Calculated properties

| Compound | Symmetry | Method | Average electron effective mass [m_e] |
|---|---|---|---|
| Na₃IrCl₇ | Cm, monoclinic | r²SCAN+rVV10 | 8.00 |
| Cs₃YSb₂ | Ibam, orthorhombic | r²SCAN+rVV10 | 0.56 |